HfCo5 (F-43m) / mBEEF / magnetic moment: 1.2 μB/atom
OsCl2F6 (R-3, no. 148) / DFT (LDA) / calculated band gap: 0.0 eV
PtCo5Ni4 (P3m1, no. 156) / TM / density of states within about 0.2 eV of the Fermi level: 1.064 states/eV per atom / spin polarisation near the Fermi level: -69.17 % / largest spin moment on one atom: 1.871 μB
Ba2Fe2OSe2Cl2 (I4/mmm, no. 139) / DFT-HSE06 / magnetic moment: 0.9 μB/atom
SrCuSe2 (Cmcm) / DFT-PBEsol / volume: 25 Å³/atom
BaCuAs (I4_1md, no. 109) / DFT-r2SCAN / volume: 25 Å³/atom
WFeCo6 (I4/mmm), on the lattice of WFeIr6 / DFT-HSE06 (remark: doubtful: the cell isn't fully relaxed) / magnetic moment: 1.7 μB/atom
ScGaF6 (R-3) / SevenNet-l3i5 (machine-learned potential) / volume: 14 Å³/atom